Simulation summary

At the DFT-r2SCAN level, TbZrVO6 in C2 shows a volumetric mass density of 6.22 g cm⁻³ and a formation energy with respect to competing phases of 56 meV per atom.
At the DFT-r2SCAN level, tetragonal In2TaO5 in #87 shows a formation energy from the elements of -2.24 eV atom⁻¹.
According to DFT-r2SCAN, trigonal GeSi2N4 in #164 has a formation energy from the elements of -0.79 eV atom⁻¹.
At the DFT-HSE06 level, Be3CrMo2N6 in Cm shows a calculated electronic band gap of 1.17 eV.